Calculated properties

- amorphous InGaZnO4, nearest metal to an H on metal at an O vacancy holding two H (charge +2): r2SCAN ΔSCF (remark: not checked against measurements; a learned potential made the glass; without the cell's charged background, about 0.2 eV higher per unit of positive charge; some sites aren't minima in HSE06) In 3d BE shift vs. the defect-free film's In mean (average of 4 In sites) 0.28 eV, In 3d CLS (min. of 4 In sites, site BE minus average In BE in the defect-free film) 0.03 eV, highest In 3d core-level shift among 4 In sites, relative to the mean In 3d binding energy of the defect-free film 0.52 eV